r2SCAN-D4/SMD//B3LYP-D4 run on aqueous-phase oxidative attack of H₂O₂ on the Ge–Ge bond of a Ge(GeH₃)₂(OH)-GeH₃ cluster representing germanium, extra explicit H2O: 3, etchant: 1 mol/L, mechanism: one-step oxidation (remark: this method missed its lab check) finished: free-energy barrier relative to infinitely separated reactants, 2 Ge-O bonds form, Ge-Ge breaks, O-O breaks, 25 °C = 110.8 kJ mol⁻¹
LC-ωPBE-D3(BJ)/SMD//B3LYP-D4 run on aqueous-phase Si–Cl bond breaking induced by the OH⁻ ion in Si(SiH₃)₃–Cl (model cluster for halogen-etched silicon), direct reaction in 1 M etchant without forming an adduct, 2 extra explicit solvent waters (remark: this method missed its lab check; no saddle was found, so a constrained structure stands in for it) finished: G(TS) − G(separated reactants) at 25 °C for forming Si-O, breaking Si-Cl and transferring H = 36.9 kJ mol⁻¹
ωB97M-V/SMD//B3LYP-D4 run on oxidative attack by H₂SO₅ on the Si–H bond of SiH₃-H in water, concerted oxidation pathway, 3 extra explicit waters, 1 mol L⁻¹ pre-associated etchant (remark: this method missed its lab check; probably too high, as this functional overestimates saddles with a long O-O bond) finished: relative Gibbs free energy of the TS (separated reactants = 0, 25 °C, forms Si-O and H-O, breaks Si-H and O-O, transfers 2 H) = 154.0 kJ mol⁻¹
ωB97M-V/SMD//B3LYP-D4 run on the aqueous oxidation of the Ge-H bond of GeH2(GeH3)-H (a cluster model of germanium) by H2O2 with F⁻, 3 further explicit waters, etchant at 1 mol/L, its parts already together, one-step oxidation (remark: this method missed its lab check; probably too high, as this functional overestimates saddles with a long O-O bond) finished: transition-state Gibbs free energy relative to separated reactants, Ge-O and H-O formation, Ge-H and O-O cleavage and H transfer at 25 °C = 167.6 kJ mol⁻¹